Calculated properties

| compound | symmetry | method | net spin moment [μB/atom] |
|---|---|---|---|
| ScMn5Fe2O12 | C2/m | PBE+U | 1.50 |